Simulation summary

According to DFT-r2SCAN, Cu at the (221)[1-10] Σ9 STGB of fcc Al (interstitial, 1.04 solute atoms per nm²) has a shortest Cu-Al distance of 2.37 Å and an expansion normal to the boundary, relative to the clean one of 0.09 Å.